Within r2SCAN meta-GGA, Sn2CN4 (Aea2, No. 41) is found to have a lattice constant a of 6.243 Å, a lattice constant b of 15.13 Å, a lattice constant c of 5.640 Å, a density of 3.810 g/cm³, a mean distance to the nearest neighbour of 1.673 Å and a shortest distance from N to its first shell of neighbours of 1.215 Å.
Within MACE-MPA-0 (machine-learned potential), ScTiFe3Re (R3m, No. 160) (remark: not the ground state) is found to have a bulk modulus of 162 GPa.
ZrAuZn (I4mm, No. 107) was studied in HSE06 hybrid DFT (remark: doubtful: it includes the strain energy of another functional's geometry), where its formation energy equals -0.36 eV/atom.
Within MS-B86bl, SnSeTe (P63mc, No. 186) is found to have a density of states within about 0.2 eV of the Fermi level of 0.266 states/eV per atom.
Within r2SCAN meta-GGA, LuAl (Pm-3m, No. 221) is found to have a density of 7.831 g/cm³, a mean distance to the nearest neighbour of 3.030 Å, a lattice constant a of 3.499 Å and a mean distance from the Lu site to its 8 nearest neighbours of 3.030 Å.
MgTaCo2 (P4/mmm, No. 123) was studied in DFT (PBEsol), where its volume equals 13.8 Å³/atom.
MgPtP (P-6m2, No. 187) was studied in r2SCAN meta-GGA, where its volume equals 17.0 Å³/atom.
Within DFT (PBEsol), BaPbSe2 (P4/mmm, No. 123) (remark: doubtful) is found to have a hole mass (harmonic mean over directions) of 0.175 m_e.